Calculated properties

hydroxylated monoclinic ZrO$_{2}$(001) surface (7.5 bridging OH/nm²), surface O atom (bonded to 2 Zr, and to Hf of the adsorbate; 0.7 Å below the adsorbate-free surface's top heavy atom; one of 2 alike) beside the adsorbed product of the step O-H* + Hf(NMe2)4 → O-Hf(NMe2)3* + HNMe2, at a coverage of 0.93/nm²; r²SCAN+rVV10 (remark: the product may have lower forms); min. O-Zr bond distance 2.05 Å; largest bonded O–Zr distance 2.17 Å; O(surface)-Hf(adsorbate) bond distance 2.14 Å